When enargite Cu3AsS4 is calculated with r2SCANh+SOC, the calculated HOMO-LUMO energy gap ΔE_HL is 0.970 eV.